Calculated properties

formula	space group	system	method	remark	Voronoi spin population of the atom [electrons]
zinc-blende indium(III) phosphide	F-43m	Cd substituting for In next to Cd substituting for In (CdIn–CdIn), charge -1, spin 1/2, about C2v symmetry, nucleus: P with 4 In at 2.56 to 2.57 Å, 8.34 Å from the atom with the most spin, mean of 2 alike	DD-PBE0 on HSE06 geometries	probably depends on the cell's size	0.026